Computed values

hexagonal Zr2BTe in P63/mmc, no. 194, (11-20) face, t_film = 5.4 Å
functional: DFT (PBEsol)
workfunction: 3.78 eV

Pt5Al in C2/m, (100) surface, 22.9 Å film
functional: DFT (PBEsol)
workfunction: 5.43 eV

rhombohedral Al2HfSc4 in R-3m, no. 166, (0001) face, t_film = 21.8 Å
functional: r2SCAN+SOC
workfunction: 2.89 eV

orthorhombic Pd3Te2 in Ibam, no. 72, (010) face, t_film = 21.9 Å
functional: HSE12
workfunction: 4.88 eV

AgPt5Mg6, thin (001)-oriented layer, t_film ≈ 14 Å, surface ∥ parent {101}_tet, Zn replacing the outermost Mg
functional: HSE06 hybrid DFT
workfunction: 4.66 eV

PtNi6Zn2 in C2/m, (100) surface, 7.6 Å film
functional: DFT (PBEsol)
workfunction: 4.48 eV

Nb6CN2, thin (10-10)-oriented layer, around 9 Å in thickness, indices relative to the ordered structure's axes, outermost Nb exchanged for W
functional: DFT (PBEsol)
workfunction: 4.46 eV

HgPt, thin (110)-oriented layer, about 8 Å thick, with manganese in place of the outermost mercury
functional: DFT (PBEsol)
workfunction: 4.77 eV

θ-Al2Cu in I4/mcm, (101) surface, 3.8 Å film
functional: r2SCAN meta-GGA
workfunction: 4.55 eV

Zr2Ti2CN3 in R3m, (11-20) surface, 4.7 Å film
functional: DFT (PBEsol)
workfunction: 3.27 eV

cubic AlCo3 in Fm-3m, no. 225, (110) face, t_film = 7.9 Å
functional: HSE06 hybrid DFT
remark: doubtful
workfunction: 4.49 eV

tetragonal GaReSi in P4/nmm, no. 129, (110) face, t_film = 11.2 Å
functional: DFT (PBEsol)
workfunction: 4.44 eV

monoclinic Al5Co4Si in C2/m, no. 12, (010) face, t_film = 5.9 Å
functional: r2SCAN-L
workfunction: 4.65 eV

HfTa5W6 in Immm, (001) surface, 6.8 Å film
functional: HSE06 hybrid DFT
workfunction: 5.00 eV

USi3 in Pm-3m, (311) surface, 12.0 Å film
functional: HSEsol
workfunction: 4.13 eV

hexagonal RuTa2N3 in P-62m, no. 189, (10-10) face, t_film = 17.7 Å
functional: HSE06 hybrid DFT
workfunction: 4.69 eV

Sc2TiRu3Si3 in Amm2, (010) surface, 5.8 Å film
functional: rev-vdW-DF2
workfunction: 4.06 eV

tetragonal NbTa2Hf2C5 in I4/mmm, no. 139, (110) face, t_film = 9.0 Å
functional: HISS
workfunction: 3.35 eV

tetragonal BiSn4In10 in I4/m, no. 87, (100) face, t_film = 11.2 Å
functional: DFT (PBEsol)
workfunction: 4.14 eV

Pd6SnSb2 in P-62m, (10-10) surface, 19.3 Å film
functional: WC
workfunction: 4.59 eV

orthorhombic SnZnSc in Pnma, no. 62, (010) face, t_film = 6.4 Å
functional: HSE06 hybrid DFT
workfunction: 4.06 eV

tetragonal Ag2Au4Ca in I4/mmm, no. 139, (101) face, t_film = 4.3 Å
functional: r2SCAN+SOC
workfunction: 4.93 eV

Co2AgAl4 in R3m, (11-20) surface, 5.6 Å film
functional: r2SCAN meta-GGA
remark: doubtful
workfunction: 4.22 eV

tetragonal Ag8Sb in I4/mmm, no. 139, (110) face, t_film = 12.3 Å
functional: DFT (PBEsol)
workfunction: 4.42 eV

Ta2WTiC4 in I-4m2, (100) surface, 4.4 Å film
functional: DFT (PBEsol)
remark: doubtful
workfunction: 3.51 eV

RhV, thin (001)-oriented layer, around 13 Å in thickness, indices relative to the ordered structure's axes, outermost Rh exchanged for Ir
functional: v2-sregTM
workfunction: 5.04 eV

monoclinic AuCoHf2 in P21/m, no. 11, (010) face, t_film = 4.2 Å
functional: r2SCAN meta-GGA
workfunction: 4.18 eV

TiHf2S2Se4, bismuth on the sulfur site in a sheet, 1 in every 6 substituted
functional: DFT (PBEsol)
remark: doubtful
workfunction: 5.26 eV

VTi2WC4, thin (11-20)-oriented layer, about 8 Å thick, with hafnium in place of the outermost titanium
functional: DFT (PBEsol)
workfunction: 3.89 eV

Pt3TeS2Se3, phosphorus on the selenium site (site 3 of 3) in a sheet, 1 in every 9 substituted
functional: DFT (PBEsol)
remark: doubtful
workfunction: 4.94 eV

zirconium disulfide (ZrS2), arsenic on the sulfur site in a sheet, 1 in every 24 substituted
functional: HSE06 hybrid DFT
remark: doubtful: the cell isn't fully relaxed
workfunction: 6.33 eV

tetragonal GaRh2YSi in P4/nmm, no. 129, (100) face, t_film = 8.1 Å
functional: BEEF-vdW
workfunction: 4.23 eV